Calculated properties

InAl5P2As4 [Pmm2], -2.4% biaxial strain in the (010) plane; PET-OMat-S (machine-learned potential); strain energy per atom 12.26 meV atom⁻¹; half-trace of the in-plane stress tensor (compression negative) -3.511 GPa
B<sub>3</sub>P<sub>2</sub>As [Imm2]; rev-vdW-DF2; B<sub>0</sub> 150 GPa